Calculated properties

GaSe2 (P-1); r2SCAN+rVV10; bulk-to-shear modulus ratio 1.65; longitudinal sound velocity 2.89 km s⁻¹; shear sound velocity 1.67 km s⁻¹; Debye-averaged speed of sound 1.85 km s⁻¹; Debye temperature 185 K; lower limit of lattice thermal conductivity 0.39 W/(m·K)